orthorhombic Ca3VN3 (calcium vanadium nitride) (Cmcm, orthorhombic)
functional: DFT-r2SCAN
average on-site force constant of Ca: 116 N/m
average on-site force constant of V: 479 N/m
average on-site force constant of N: 187 N/m

monoclinic La2MnO6 (lanthanum manganese oxide) (C2/c, monoclinic)
functional: r2SCAN+U
average on-site force constant of La: 176 N/m
average on-site force constant of Mn: 870 N/m
average on-site force constant of O: 202 N/m

rhombohedral Zn4KAsP2 (R-3m, rhombohedral)
functional: DFT-r2SCAN
average on-site force constant of K: 35 N/m
average on-site force constant of Zn: 82 N/m
average on-site force constant of As: 92 N/m
average on-site force constant of P: 149 N/m

triclinic Sb8Se3S9 (P-1, triclinic)
functional: r2SCAN+rVV10
average on-site force constant of Sb: 108 N/m
average on-site force constant of Se: 99 N/m
average on-site force constant of S: 93 N/m

rhombohedral Al2S3 (aluminum sulfide) (R-3c, rhombohedral)
functional: DFT-r2SCAN
average on-site force constant of Al: 139 N/m
average on-site force constant of S: 160 N/m

K2VAs2 (Ibam)
functional: r2SCAN+rVV10
average on-site force constant of K: 30 N/m
average on-site force constant of V: 207 N/m
average on-site force constant of As: 108 N/m

double perovskite TaLa2NaO6
functional: DFT-r2SCAN
average on-site force constant of Na: 79 N/m
average on-site force constant of La: 183 N/m
average on-site force constant of Ta: 488 N/m
average on-site force constant of O: 173 N/m

monoclinic CuAl2O4 (copper aluminum oxide) (Cm, monoclinic)
functional: DFT-r2SCAN
average on-site force constant of Cu: 182 N/m
average on-site force constant of Al: 315 N/m
average on-site force constant of O: 251 N/m

Ca6ZrSe8 (Fm-3m)
functional: r2SCAN+rVV10
average on-site force constant of Ca: 83 N/m
average on-site force constant of Zr: 137 N/m
average on-site force constant of Se: 94 N/m

orthorhombic Cs4Zn3F10 (cesium zinc fluoride) (Cmce, orthorhombic)
functional: DFT-r2SCAN
average on-site force constant of Cs: 39 N/m
average on-site force constant of Zn: 178 N/m
average on-site force constant of F: 78 N/m

AlCrSbO6 (P42nm)
functional: r2SCAN+U
average on-site force constant of Al: 272 N/m
average on-site force constant of Cr: 430 N/m
average on-site force constant of Sb: 550 N/m
average on-site force constant of O: 263 N/m

tetragonal AuK5O2Te (P4/mmm, tetragonal)
functional: r2SCAN+rVV10
average on-site force constant of K: 37 N/m
average on-site force constant of Au: 207 N/m
average on-site force constant of O: 139 N/m
average on-site force constant of Te: 44 N/m